Calculated properties

MnSb4Se7 (space group C2/m)
functional: r2SCAN
remark: not the ground state
unit-cell parameter a: 13.38 Å
lattice parameter b: 4.031 Å
c-axis lattice parameter: 12.73 Å